Computed values

[GW (G0W0 from PBEsol)] Al (space group Fm-3m), at 5 GPa: electronic density of states near the Fermi level (within about 0.2 eV) = 0.369 states/eV per atom, average electron speed at the Fermi level = 14.57 10⁵ m/s
[PBEsol] Sc2InSe (space group R3m): electronic density of states near the Fermi level (within about 0.2 eV) = 0.638 states/eV per atom, average electron speed at the Fermi level = 3.481 10⁵ m/s
[r2SCAN] LaY3As4 (space group Cmmm): electronic density of states near the Fermi level (within about 0.2 eV) = 0.065 states/eV per atom
[LDA] CdGa7 (space group Fm-3m): electronic density of states near the Fermi level (within about 0.2 eV) = 0.298 states/eV per atom
[PBEsol] AgCu2Bi4 (space group R-3m), at 1.5 GPa: electronic density of states near the Fermi level (within about 0.2 eV) = 0.424 states/eV per atom
[PBEsol] Ga3BP2Sb2 (space group Cm), sheared by +1.5% between the [100] and [010] axes: electronic density of states near the Fermi level (within about 0.2 eV) = 0.082 states/eV per atom, energy difference ΔE with respect to the unstrained lattice = 0.686 meV atom⁻¹, shearing stress = 0.649 GPa
[HSE06] Ti5WMn4 (space group P4/mmm), at 4 GPa: electronic density of states near the Fermi level (within about 0.2 eV) = 0.643 states/eV per atom
[r2SCAN+rVV10] MnBi2O6 (space group P-31m), in the MgBi2O6 lattice: electronic density of states near the Fermi level (within about 0.2 eV) = 0.335 states/eV per atom, spin polarisation near the Fermi level = -5.04 %, largest local spin magnetic moment μ_spin = 2.985 μ_B
[r2SCAN] Mn2Fe3Pt2Ni3 (space group P4/mmm) (remark: doubtful): electronic density of states near the Fermi level (within about 0.2 eV) = 0.620 states/eV per atom, spin polarisation near the Fermi level = 6.06 %, Hill shear modulus = 74.95 GPa, Hill-averaged Young's modulus = 196.7 GPa, elastic constant C11 = 284.4 GPa, elastic constant C12 = 76.01 GPa
[r2SCAN+D3(BJ)] TaSn2S2Se4 (space group C2/m), sheared by +0.75% between the [010] and [100] axes: electronic density of states near the Fermi level (within about 0.2 eV) = 0.184 states/eV per atom, energy difference ΔE with respect to the unstrained lattice = 0.088 meV atom⁻¹, shearing stress = 0.156 GPa
[PBEsol] FeMn5 (space group P4/mmm), in the FeNi5 lattice (remark: doubtful): electronic density of states near the Fermi level (within about 0.2 eV) = 1.311 states/eV per atom, spin polarisation near the Fermi level = -10.34 %, largest local spin magnetic moment μ_spin = 1.266 μ_B
[PBEsol] Lu3PdNi2 (space group P4/mmm): electronic density of states near the Fermi level (within about 0.2 eV) = 0.596 states/eV per atom